LAK on r2SCAN geometries gives an O atom (bonded to 3 In and 1 Zn; 3.35 Å from the defect) at an O vacancy (charge +2; the missing O was bonded to 2 In and 1 Zn; nearest metals In at 2.2 Å, Zn at 2.3 Å, In at 2.4 Å, Ga at 3.2 Å and In at 3.5 Å) in low-density a-InGaZnO4 (ρ = 4.75 g/cm³) (remark: such values missed their lab check; a learned potential made the glass; includes a lasting rearrangement of the glass) a quadrupole coupling C_Q of ¹⁷O of -2.12 MHz.
r2SCAN on HSE06 geometries predicts that interstitial phosphorus in zinc-blende indium phosphide (F-43m) (charge +2, spin 1/2, about C3v symmetry, nucleus: In with 4 P at 2.53 to 2.75 Å, 5.04 Å from the atom with the most spin, mean of 3 alike) (remark: this charge is never the stable one; the isotropic part lacks core polarization; in a test radical the isotropic part was over 25% off the all-electron value) has an isotropic ¹¹⁵In hyperfine coupling a of 7.09 MHz and an axial ¹¹⁵In hyperfine coupling b (A∥ = a + 2b) of 2.23 MHz.
r2SCAN on r2SCAN+rVV10 geometries predicts that a free-standing ZrO2 slab (parent phase: antipolar orthorhombic Pbca, orientation: (100), cation layers: 6) (clean surfaces, biaxial strain ε = +1.5%, indices of the 10.1 × 5.3 × 5.1 Å bulk cell) (remark: not checked against measurements) has a surface energy (mean of both faces, relative to the equally strained crystal) of 1.79 J/m2, an energy relative to the bulk monoclinic (P21/c) phase without strain of 565.8 meV per cation, an energy of the equally strained crystal that it was cut from relative to the bulk monoclinic (P21/c) phase without strain of 53.7 meV per cation and a magnitude of the difference between its faces' vacuum levels of 0.00 eV.
DD-PBE0 gives O_i in a-Ga-Zn-O (Ga:Zn = 1:5) (site that forms a peroxide in charge state 0, with O–Zn bond lengths of 1.93 and 2.08 Å for one O and 1.94 and 1.98 Å for the other, EF at the CBM, referenced to ½O2) (remark: a learned potential made the glass; not checked against measurements, and a related check on crystals missed; a single hole may be bound too weakly; one site in one model; a lower form of another sort isn't counted) a formation energy (charge -1) of -0.10 eV.
B2GP-PLYP-D3(BJ)//ωB97X-D3(BJ) gives the vapor-phase elimination of atomic O from NbO2(OH) to give NbO(OH) (remark: not checked against measurements) a bond dissociation energy at 0 K of 6.93 eV.
r2SCAN gives an In atom (bonded to 6 O; 3.40 Å from the defect) at an O vacancy (charge 0; the missing O was bonded to 1 In and 3 Zn; nearest metals In at 1.5 Å, Zn at 1.7 Å, Zn at 2.4 Å, Zn at 2.4 Å and In at 3.4 Å) in non-crystalline In-Zn oxide of metal composition In:Zn = 1:1 (remark: such values missed their lab check, which had only other elements; a learned potential made the glass) a quadrupole coupling C_Q of ¹¹⁵In of 244 MHz and a field-gradient asymmetry η of 0.34.
HSE06 gives Zn-doped wurtzite Al0.75Sc0.25N with 6.25% cation substitution and compensating N vacancies on 2.08% of N sites (cell and ions relaxed to zero stress, single Al33Sc12Zn3N47 SQS cell) (remark: the same calculation in r2SCAN+rVV10 missed its lab check) an electromechanical coupling kt² of 14.5 %.
RPBE-D3//r2SCAN+rVV10 gives AlMe2Cl adsorbed on bare Si0.5Ge0.5(100), with buckled dimers (p(2×2)) (molecular adsorbate, areal density 0.82 nm⁻²) (remark: the same calculation in r2SCAN+rVV10 missed its lab check; one random arrangement of the alloy; counts from the monomer, though the vapour can be largely dimers; at best metastable, as a reacted form is lower in r2SCAN+rVV10) an adsorption energy (negative if bound) of -1.46 eV.
transition-state theory on HSE06-D3(BJ)//r2SCAN+rVV10 with a CCSD(T) cluster correction predicts that the etch step (*O)3Si(CF3) + H2O(g) → (*O)3Si(OH) + CHF3(g) (H2O replacing CF3) on (101) surface of α-cristobalite SiO2 with a single-silanol density of 4.9 nm⁻² (simulation box with 1.63 nm² in-plane area) (remark: r2SCAN+rVV10 missed its lab check on barriers; a higher saddle may lie on the way) has a log10 of the rate of crossing the barrier in s⁻¹ (from the gas at 1 Torr, per free site, 25 °C) of -19.7, a log10 of the rate of crossing the barrier in s⁻¹ (from the gas at 1 Torr, per free site, 250 °C) of -10.5, a log10 of the rate of crossing the barrier in s⁻¹ (from the gas at 1 Torr, per free site, 600 °C) of -5.5, a log10 of the rate constant of crossing the barrier in s⁻¹ (from the adsorbed state, 25 °C) of -17.7, a log10 of the rate constant of crossing the barrier in s⁻¹ (from the adsorbed state, 250 °C) of -5.1 and a log10 of the rate constant of crossing the barrier in s⁻¹ (from the adsorbed state, 600 °C) of 1.5.
LDA gives layered hexagonal (held flat) AlN with Si on 6.25% of the cation sites and compensating vacancies on 2.08% of the cation sites (stress-free, one quasi-random Al44Si3N48 cell) (remark: not checked against measurements) an energy relative to the wurtzite phase of 178.5 meV per formula unit.
TASK predicts that B20 cobalt monosilicide (remark: not checked against measurements) has a product ρλ of resistivity and mean free path (constant mean free path) of 114 ×10⁻¹⁶ Ω m².
LDA on r2SCAN geometries gives slip by 1/2[1-10] on (111) in silicon (Fd-3m) (shuffle-set slip, in-plane biaxial strain of +2% (positive = tensile)) (remark: not checked against measurements) a unstable stacking fault energy (relaxed only along the normal) of 1555 mJ/m².
rev-vdW-DF2 gives the dissociation of adsorbed CH into adsorbed C and H atoms on Ir(111) with 7.8 preadsorbed CH per nm² (slab area 1.03 × 10⁻¹⁴ cm² per cell) (remark: not checked against measurements) a reaction energy (each species adsorbed separately) of 0.85 eV.
HSE06 on r2SCAN geometries gives Sn-substituted SiGe (F-43m, 1.56% Sn occupancy on the Si site, 3.7×10²⁰ cm⁻³) (neutral dopants arranged periodically in an ordered alloy, fixed undoped r2SCAN cell, without spin-orbit interaction) (remark: not checked against measurements) a dopant scattering potential for electrons (rms matrix element times cell volume, between states 0.57 Å⁻¹ apart and 0.04 eV from the band edge) of 18 eV Å³.
HSE06 ΔSCF on r2SCAN+rVV10 geometries gives a Cl atom (in Cl2Hf; bonded to Hf, and to Al of the surface; one of 2 alike) of the adsorbed product of the step HfCl3* → HfCl2* + Cl* (earlier: HfCl4 dissociates at its bond to Cl) on Al2O3(0001) (α phase, clean surface) (0.73 nm⁻² coverage) (remark: its lab check passed, but had no case like this; the product may have lower forms) a core-level Cl 2p3/2 binding energy (from the vacuum level of the adsorbate-free surface, calibrated to one measured line) of 205.13 eV.
RPBE predicts that the L1_2 Al3Sc(111)/F/L1_2 Al3Sc(111) junction with 11.5 F atoms/nm² (bottom to top, close-packed rows parallel, leads twinned) (remark: the same calculation in r2SCAN missed its lab check; an idealized interface; the parted faces rebuild; a lower structure may exist) has a work of separation (at the weakest cut) of 0.48 J/m².
r2SCAN on r2SCAN+rVV10 geometries predicts that a Mo atom (in ClMoO2; bonded to 2 O and Cl, and to 2 O and N of the surface) of the adsorbed product of the step N-H* + MoO2Cl2 → N-MoO2Cl* + HCl on aminated m-HfO2(001) with 3.8 bridging NH2/nm² and 3.8 bridging OH/nm² (0.95 nm⁻² coverage) (remark: the surface is metastable, as it has a lower form; the product may have lower forms; less sure, as electrons probably drifted into a level that the hole pulls down) has a Bader charge of Mo (with the core hole, counting its charge) of 2.27 e and an adsorbate's gain of Bader electrons with the core hole (which overstates the charge transfer) of 0.67.
r2SCAN+rVV10 gives rock-salt MgO with 4 Ca for Mg in 16 formula units (one quasi-random cell, stress-free, space group P1, pseudocubic axes a ≤ b ≤ c) (remark: not checked against measurements; includes local shifts around the defects) a mean polar displacement of Mg along a of 0.000 Å, a mean polar displacement of Mg along b of 0.001 Å, a mean polar displacement of Mg along c of 0.001 Å and an ionic polarization from formal charges of 0.1 μC/cm².
r2SCAN gives oxygen vacancy (V_O) close to the interface between amorphous SiO2 and amorphous InGaZnO4 (model 2) (a-InGaZnO4 side, 5.5 Å from interface 2, local coordination 3 Ga + 1 In) (remark: one site in one model; not converged with the cell's size; a lower structure may be missing; the same calculation in HSE06 missed its lab check) an effective correlation energy U (charge +1) of -0.90 eV.
r2SCAN predicts that an O atom (bonded to 4 In; 3.27 Å from the defect) at an O vacancy (charge 0; the missing O was bonded to 1 In, 2 Ga and 1 Zn; nearest metals Ga at 1.6 Å, In at 1.7 Å, Ga at 2.5 Å, Zn at 2.6 Å and In at 3.8 Å) in amorphous multicomponent oxide with In, Ga and Zn cations in a mole ratio of 1:2:1 (remark: such values missed their lab check; a learned potential made the glass) has a quadrupole coupling C_Q of ¹⁷O of -1.71 MHz and a field-gradient asymmetry η of 0.76.
rev-vdW-DF2 predicts that the band of the Si-C stretch of CH3 bonded to Si (mixed with the rock of CH3 bonded to Ru and Si; one mode per cell) at the reacting site before the step Cl* + SiMe3* → SiMe3Cl (earlier: SiMe3Cl dissociates at its bond to Cl) on bare Ru(0001) surface (computational cell 1.0 nm² in area) (remark: such values missed their lab check in r2SCAN+rVV10) has a harmonic wavenumber of 649 cm-1.
ωB97M-V/SMD//B3LYP-D4 with 12 explicit outer waters gives the reaction [Cu(H2O)4]⁺ + CH4N2S ⇌ [Cu(CH4N2S)(H2O)3]⁺ + H2O in aqueous solution (ligand, in any protonation state: thiourea) (remark: this method missed its lab check; the method's mean absolute error on like measurements is 1.8 log units; a structure keeps a stray imaginary mode) a log10 of the binding constant at 25 °C of 7.3 and a standard Gibbs energy of reaction at 25 °C of -41.4 kJ/mol.
ωB97M-V/SMD//B3LYP-D4 gives the aqueous cleavage of the Si-O bond of SiF3-OSiH3 (a cluster model of SiO2) by HO2⁻ (keeping its O-O bond) (3 further explicit waters, etchant at 1 mol/L, associative path) (remark: this method missed its lab check; no saddle was found, so a constrained structure stands in for it) an electronic energy of the first transition state relative to the separated reactants (Si-O forms) of -26.7 kJ/mol.
scalar-relativistic Hartree-Fock gives an isolated pair of neutral B and C atoms (lowest electronic state found, relative to the separate atoms) (remark: not checked against measurements) an interaction energy (0.6 Å apart) of 61.21 eV, an interaction energy (0.7 Å apart) of 38.15 eV, an interaction energy (0.8 Å apart) of 22.57 eV, an interaction energy (0.9 Å apart) of 11.48 eV, an interaction energy (1 Å apart) of 4.337 eV and an interaction energy (1.1 Å apart) of 0.358 eV.